We ran r2SCAN+rVV10 on WMg₃N₄ (space group Pm) and found that its crystal density is 5.06 g/cm³, its formation energy with respect to competing phases is 27 meV/atom and its cohesive energy per atom is 5.21 eV atom⁻¹.

When Sn₁₆Be₈Mg₇GeP₃₂ (space group P4̄) is calculated with r2SCANh, the crystal density is 3.74 g/cm³ and the formation energy with respect to competing phases is 65 meV/atom.

When Sr4IrO6 (space group R-3c) is calculated with r2SCAN+rVV10, the crystal density is 6.59 g/cm³, the formation energy with respect to competing phases is -25 meV/atom and the cohesive energy per atom is 5.51 eV atom⁻¹.

When Cu₃K₂CsP₂ (space group R3̄m) is calculated with r²SCAN, the crystal density is 3.92 g/cm³, the formation energy with respect to competing phases is -19 meV/atom and the cohesive energy per atom is 3.03 eV atom⁻¹.

We ran r2SCAN+rVV10 on ZnThAsN (space group P4/nmm) and found that its crystal density is 8.61 g/cm³, its formation energy with respect to competing phases is -167 meV/atom and its cohesive energy per atom is 5.32 eV atom⁻¹.

When CuNaK₄O₃ (space group Immm) is calculated with r2SCAN+rVV10, the crystal density is 2.72 g/cm³, the formation energy with respect to competing phases is 49 meV/atom and the cohesive energy per atom is 3.14 eV atom⁻¹.

We ran r²SCAN on Ba3CaO4 (space group Amm2) and found that its crystal density is 5.34 g/cm³, its formation energy with respect to competing phases is 103 meV/atom and its cohesive energy per atom is 5.22 eV atom⁻¹.

When Re₃W₂O₂N₈H₅ (space group P1) is calculated with r2SCAN+rVV10, the crystal density is 9.77 g/cm³, the formation energy with respect to competing phases is 4 meV/atom and the cohesive energy per atom is 5.47 eV atom⁻¹.

We ran r2SCAN+D4 on GaSiTe (space group P3̄m1) and found that its crystal density is 4.67 g/cm³ and its formation energy with respect to competing phases is 27 meV/atom.

We ran r²SCAN on Os₂LaLi₂O₇ (space group Cmc2₁) and found that its crystal density is 7.86 g/cm³, its formation energy with respect to competing phases is 94 meV/atom and its cohesive energy per atom is 5.52 eV atom⁻¹.

When Sc₆GeC₂Se₃ (space group C2/m) is calculated with r²SCAN, the crystal density is 4.67 g/cm³, the formation energy with respect to competing phases is 63 meV/atom, the cohesive energy per atom is 5.58 eV atom⁻¹ and the DOS at EF is 0.10 per eV per atom.

When Ge5Te2S8 (space group P-4) is calculated with r²SCAN, the crystal density is 2.57 g/cm³, the formation energy with respect to competing phases is 24 meV/atom and the cohesive energy per atom is 3.48 eV atom⁻¹.

We ran r2SCAN+rVV10 on Ta₃Te₂ (space group C2/m) and found that its crystal density is 11.00 g/cm³, its formation energy with respect to competing phases is 55 meV/atom, its cohesive energy per atom is 6.26 eV atom⁻¹ and its DOS at EF is 0.46 per eV per atom.

When Sr6Zn3Ga2Ge2Se16 (space group I213) is calculated with r2SCAN+rVV10, the crystal density is 4.92 g/cm³ and the cohesive energy per atom is 3.90 eV atom⁻¹.

We ran r²SCAN on Sm3IrIn5 (space group P-62m) and found that its crystal density is 8.85 g/cm³, its formation energy with respect to competing phases is 17 meV/atom and its DOS at EF is 0.21 per eV per atom.

We ran r²SCAN on HfO₂ (hafnium dioxide) (space group Pbca) and found that its crystal density is 10.09 g/cm³, its formation energy with respect to competing phases is 10 meV/atom and its cohesive energy per atom is 7.81 eV atom⁻¹. In the lab, HfO2 (phase not stated) shows a cohesive energy of 7.815 eV per atom (heats of formation). In the lab, HfO2 (tetragonal, P42/nmc) shows a density of 10 g/cm³ (high-temperature form).

When MgZn4S5 (space group P21) is calculated with r²SCAN, the crystal density is 3.79 g/cm³ and the cohesive energy per atom is 3.31 eV atom⁻¹.

We ran r2SCAN+rVV10 on Nb₅Se₈ (space group P6₃/mmc) and found that its crystal density is 6.64 g/cm³, its formation energy with respect to competing phases is -21 meV/atom, its cohesive energy per atom is 5.32 eV atom⁻¹ and its DOS at EF is 0.33 per eV per atom.

When Sc3SbS6 (space group C2/m) is calculated with r2SCAN+rVV10, the crystal density is 3.32 g/cm³, the formation energy with respect to competing phases is 49 meV/atom and the cohesive energy per atom is 5.08 eV atom⁻¹.

When Ag₂Ga₂AlO₆H (space group P2₁/m) is calculated with r²SCAN, the crystal density is 6.27 g/cm³, the formation energy with respect to competing phases is 22 meV/atom and the cohesive energy per atom is 4.62 eV atom⁻¹.

We ran r²SCAN on AlCo₃Ta₂ (space group R3̄m) and found that its crystal density is 11.82 g/cm³, its formation energy with respect to competing phases is 166 meV/atom, its cohesive energy per atom is 5.85 eV atom⁻¹ and its DOS at EF is 0.80 per eV per atom.

We ran r²SCAN on L10 PtZn (space group P4/mmm) and found that its crystal density is 15.29 g/cm³, its formation energy with respect to competing phases is -79 meV/atom, its cohesive energy per atom is 4.21 eV atom⁻¹ and its DOS at EF is 0.21 per eV per atom.

We ran r²SCAN on Al2CS (space group P-4m2) and found that its crystal density is 2.68 g/cm³ and its cohesive energy per atom is 5.11 eV atom⁻¹.

We ran r²SCAN on Pt₅YAs (space group P4/mmm) and found that its crystal density is 15.89 g/cm³, its formation energy with respect to competing phases is -21 meV/atom, its cohesive energy per atom is 5.83 eV atom⁻¹ and its DOS at EF is 0.25 per eV per atom.